First-principles data

* HfZrO4 [P-1], interstitial C, an ordered alloy: r2SCAN d_min(C–O), q = +4 1.28 Å, d_min(C–O), q = +1 1.41 Å
* monoclinic ZrO2 [P21/c], substitutional C impurity at the O site, 4e Wyckoff site with mixed coordination by zirconium (3) and oxygen (1), ⟨d⟩ = 2.21 Å over all neighbours: HSE06 (remark: this charge state isn't settled) d_min(C–O), q = +1 1.42 Å, displacement of C from the lattice site in charge state +1 1.01 Å, d_min(C–Zr), q = -1 2.10 Å, displacement of C from the lattice site in charge state -1 0.29 Å, d_min(C–Zr), q = -2 2.01 Å, displacement of C from the lattice site in charge state -2 0.31 Å
* Pb2ZrTiO6 [R3m], C on Ti's site: DD-RSH-CAM (remark: this charge state isn't settled) d_min(C–O), q = +2 1.25 Å, displacement of C from the lattice site in charge state +2 1.21 Å, d_min(C–O), q = 0 1.27 Å, displacement of C from the lattice site in charge state 0 1.05 Å, d_min(C–O), q = -2 1.38 Å, displacement of C from the lattice site in charge state -2 1.45 Å
* rutile SnO2 [P42/mnm], interstitial C: DD-RSH-CAM (remark: this charge state isn't settled) d_min(C–O), q = +4 1.27 Å, d_min(C–O), q = +2 1.41 Å
* cubic SrTiO3 [Pm-3m], interstitial C: HSE06 (remark: the perfect host is probably unstable at 0 K; this charge state isn't settled) d_min(C–O), q = +4 1.27 Å, d_min(C–O), q = -1 1.33 Å, d_min(C–O), q = -2 1.40 Å
* monoclinic HfO2 [P21/c], C on Hf's site: r2SCAN (remark: this charge state isn't settled) d_min(C–O), q = +3 1.28 Å, displacement of C from the lattice site in charge state +3 1.34 Å, d_min(C–O), q = +1 1.28 Å, displacement of C from the lattice site in charge state +1 1.31 Å, d_min(C–O), q = 0 1.28 Å, displacement of C from the lattice site in charge state 0 1.30 Å
* ZnO, substitutional C impurity at the O site: HSE06 d_min(C–O), q = +4 1.14 Å, displacement of C from the lattice site in charge state +4 1.91 Å, d_min(C–O), q = +3 1.21 Å, displacement of C from the lattice site in charge state +3 1.38 Å, d_min(C–Zn), q = 0 1.99 Å, displacement of C from the lattice site in charge state 0 0.04 Å
* alpha-quartz SiO2 [P3221], substitutional C impurity at the Si site: HSE06 d_min(C–O), q = +2 1.25 Å, displacement of C from the lattice site in charge state +2 0.75 Å, d_min(C–O), q = +1 1.27 Å, displacement of C from the lattice site in charge state +1 0.70 Å, d_min(C–O), q = 0 1.38 Å, displacement of C from the lattice site in charge state 0 0.09 Å
* wurtzite BeO, substitutional C impurity at the O site: HSE06 (remark: this charge state isn't settled) d_min(C–O), q = +6 1.40 Å, displacement of C from the lattice site in charge state +6 1.61 Å, d_min(C–O), q = +4 1.29 Å, displacement of C from the lattice site in charge state +4 1.56 Å, d_min(C–O), q = +3 1.24 Å, displacement of C from the lattice site in charge state +3 0.77 Å
* cubic Y2O3 [Ia-3], substitutional C impurity at the Y site, 24d site, 6-fold O coordination, mean distance 2.28 Å: HSE06 d_min(C–O), q = -3 1.49 Å, displacement of C from the lattice site in charge state -3 2.26 Å
* ferroelectric LiTaO3 [R3c], C on Li's site: r2SCAN d_min(C–O), q = +3 1.30 Å, displacement of C from the lattice site in charge state +3 0.63 Å, d_min(C–O), q = +1 1.19 Å, displacement of C from the lattice site in charge state +1 0.54 Å
* bixbyite In2O3 [Ia-3], C on In's site, on the 24d site with 6 O neighbours at a mean 2.19 Å: r2SCAN d_min(C–O), q = +1 1.29 Å, displacement of C from the lattice site in charge state +1 1.14 Å